| crystal | space group | system | functional | remark | average DOS within approximately ±0.4 eV of the Fermi level [states/eV per atom] |
|---|---|---|---|---|---|
| BaMg6Al2 | #123 | - | BLYP | - | 0.454 |
| TaZn2Al5 | #12 | - | TM | - | 0.371 |
| NaBi2 | #227 | - | PBEsol+D3(BJ) | doubtful | 0.567 |
| TaSiC2 | #8 | phosphorus atom occupying a carbon lattice site (P_{C}) (site 5 of 8), substituted fraction x = 1/24 | GGA-PBEsol | doubtful: it relaxed to a cell whose proportions differ from the given one's by over 8% | 0.368 |